Simulation summary

Crystal  Space group  Theory  net magnetization [μB per atom]
LiBaBr3  P63/m  HSEsol  0.00
Cu2MgO4  C2/c  r²SCAN  0.00
CsKFe2S4  P2/c  r²SCAN  0.00
B2O3  R3m  r²SCAN  0.00
perovskite CdVO3  -  r²SCAN+U  0.00
Ca2YNbO6  R-3  r²SCANh  0.00
CoMnO2(OH)2  Pm  r²SCAN  0.00
KNi2AsO6  P312  r²SCAN+U  0.00
Ba6Ni2O9  R-3  r²SCAN+U  0.00
Hf2Br6Cl  C2/m  r²SCAN+rVV10  0.00
K4WO4Te  P3m1  r²SCAN+rVV10  0.00
Ca(OH)2  Pca21  r²SCAN+D3  0.00